r2SCAN+U and HSE06 predicts that FeGaO5Sr2 (Cmc2_1) (remark: signs depend on the cell's orientation) has a piezoelectric strain coefficient (d15) of -0.1 pC/N, a piezoelectric strain coefficient (d24) of 2.4 pC/N, a piezoelectric strain coefficient (d31) of -3.0 pC/N, a piezoelectric strain coefficient (d32) of 2.5 pC/N and a piezoelectric strain coefficient (d33) of 3.6 pC/N.
r2SCAN+rVV10 and r2SCAN gives BiF8Sb (P2_1/m) a strongest infrared line of 193 cm-1, a strongest infrared line's intensity of 584 km/mol, a total infrared intensity of 2710 km/mol and a highest polar longitudinal frequency of 710 cm-1.
DFT (r2SCAN) predicts that CsNdO2 (P6_3/mmc) has a static permittivity of 18.7.
DFT (r2SCAN) predicts that BaY2O4 (barium yttrium oxide) (Fd-3m) has a vibrational free energy (50 K) of 52 meV/atom, a vibrational free energy (100 K) of 50 meV/atom, a vibrational free energy (200 K) of 38 meV/atom, a vibrational free energy (298 K) of 17 meV/atom, a vibrational free energy (600 K) of -84 meV/atom and a vibrational free energy (1000 K) of -276 meV/atom.
r2SCAN+rVV10 predicts that Cd4Te3S (Pmm2) has a mean on site force constant (Cd) of 80 N/m, a mean on site force constant (Te) of 109 N/m and a mean on site force constant (S) of 108 N/m.
DFT (r2SCAN) gives Cu2HgS2SiTe2 (C2) a mean electronic permittivity of 10.91.
r2SCAN+rVV10 predicts that WMo3Se2S6 (P-6m2) (remark: without LO-TO splitting) has a top optical phonon of 467 cm⁻¹.
DFT (r2SCAN) gives Li2P2S6 (C2/m) an electronic permittivity of 4.66, an ionic permittivity of 4.25, a refractive index of 2.16, a birefringence of 0.317, a reflectance below the gap of 0.135 and an electronic polarisability of 27.9 Å³ per formula unit.
r2SCAN+SOC predicts that electrons in Sc2Te3 (R-3) (remark: The undoped crystal's own electrons and holes change the coefficient by 10 μV/K or more up to 10¹⁹ per cm³ at 300 K, up to 10²⁰ at 600 K and up to 10²⁰ at 900 K, and the second set's often at heavier doping and lower temperature too. Those values, of which some even have their sign reversed, hang on the gap, and on giving electrons and holes the same relaxation time. r2SCAN usually makes a gap too narrow. HSE06 gives these bands a gap of 0.56 eV) has a highest power factor over relaxation time (300 K) of 25 ×10¹⁰ W/(m K² s), a highest power factor over relaxation time (600 K) of 34 ×10¹⁰ W/(m K² s) and a highest power factor over relaxation time (900 K) of 36 ×10¹⁰ W/(m K² s).
r2SCAN+U gives perovskite samarium manganite (absolute temperature 300 K) a median free path (heat carriers) of 41 nm, a median speed (heat carriers) of 3.0 km/s and a median lifetime (heat carriers) of 13 ps.
HSE06+SOC gives n-type carriers in Bi2O7Si2 (C2/m) a Seebeck coefficient at 900 K (doping 1e+18 per cm³) of -616 μV/K, a Seebeck coefficient at 900 K (doping 1e+19 per cm³) of -418 μV/K, a Seebeck coefficient at 900 K (doping 1e+20 per cm³) of -227 μV/K and a Seebeck coefficient at 900 K (doping 1e+21 per cm³) of -79 μV/K.
r2SCAN+SOC gives n-type carriers in CaF5In (C2/c) a Seebeck coefficient at 600 K (doping 1e+18 per cm³) of -528 μV/K, a Seebeck coefficient at 600 K (doping 1e+19 per cm³) of -331 μV/K, a Seebeck coefficient at 600 K (doping 1e+20 per cm³) of -150 μV/K and a Seebeck coefficient at 600 K (doping 1e+21 per cm³) of -42 μV/K.
HSE06+SOC predicts that holes in NaBaSbS3 (P21/c) has a highest power factor over relaxation time (300 K) of 4.7 ×10¹⁰ W/(m K² s), a highest power factor over relaxation time (600 K) of 10 ×10¹⁰ W/(m K² s) and a highest power factor over relaxation time (900 K) of 13 ×10¹⁰ W/(m K² s).
r2SCAN+rVV10 predicts that Cd2Mg2Se3Te (C2) has an energy above hull of 49 meV/atom, a cohesive energy of 3.11 eV/atom, a density of 4.61 g/cm³ and a formation energy with spin-orbit coupling of -0.995 eV/atom.
DFT (r2SCAN) gives NbH (Cccm) a phonon energy below which half of the resistivity at 77 K lies of 20 meV.
r2SCAN+SOC predicts that n-type carriers in WN2 (tungsten dinitride) (Fd-3m) (remark: The undoped crystal's own electrons and holes change the coefficient by 10 μV/K or more up to 10¹⁸ per cm³ at 900 K, and the second set's often at heavier doping and lower temperature too. Those values hang on the gap, and on giving electrons and holes the same relaxation time. r2SCAN usually makes a gap too narrow. HSE06 gives these bands a gap of 1.36 eV) has a highest power factor over relaxation time (300 K) of 3.9 ×10¹⁰ W/(m K² s), a highest power factor over relaxation time (600 K) of 10 ×10¹⁰ W/(m K² s) and a highest power factor over relaxation time (900 K) of 19 ×10¹⁰ W/(m K² s).